Calculated properties

| Compound | System | Theory | Remark | Result |
|---|---|---|---|---|
| model native oxide of Mo: a-MoO$_3$, 4.1 OH nm⁻² | reaction [C2H5O]* + HfCl4 → Cl* + [C2H5O]HfCl3 at a full inhibitor layer of ethanol (bound by EtOH + OH* → C2H5O* + H2O; 3.4 per nm²), less one molecule per cell,, 1.46 nm² periodic slab model | optB88-vdW//r²SCAN+rVV10 | not checked against measurements; in the adsorbed product the ligand only bridges to the surface; one patch of a glass that a learned potential made; other bonds change too | reaction energy (from the separated reactants to the adsorbed products) -1.64 eV |
| OH-terminated amorphous SiO$_2$ (4.1 OH nm⁻²) | reaction O-[C3H9Si]* + NiCp2 → O-Ni(C5H5)* + [C3H9Si]C5H5 (NiCp2 = bis(cyclopentadienyl)nickel) at a full inhibitor layer of (dimethylamino)trimethylsilane (bound by SiMe3(NMe2) + H* → SiC3H9* + C2H7N; 2.8 per nm²), less one molecule per cell,, 1.45 nm² periodic slab model | optB88-vdW//r²SCAN+rVV10 | not checked against measurements; one patch of a glass that a learned potential made; the slab has a lower form | reaction energy (from the separated reactants to the adsorbed products) 1.49 eV |
| (0001) facet of hexagonal La$_2$O$_3$ bearing 10.0 hydroxyl (OH) groups per square nanometer | reaction O-H* + HfCl4 → O-HfCl3* + HCl at a full inhibitor layer of butanethiol (bound by BuSH + OH* → C4H9S* + H2O; 5.8 per nm²), 1.20 nm² periodic slab model | r²SCAN+rVV10 | not checked against measurements; other bonds change too; the slab has a lower form; the surface has many forms, and lower ones may exist | reaction energy (from the separated reactants to the separated products) 1.06 eV |
| clean (100) surface of TiN | reaction C6H13S* + H2 → HexSH + H* at a full inhibitor layer of hexanethiol (bound by HexSH → C6H13S* + ½ H2; 5.6 per nm²), 1.78 nm² periodic slab model | optB88-vdW//r²SCAN+rVV10 | r2SCAN+rVV10 missed its lab check on layers' densities and losses | reaction energy (from the separated reactants to the adsorbed products) 1.12 eV; reaction energy (from the separated reactants to the separated products) 2.55 eV; desorption energy of the gaseous product 1.43 eV |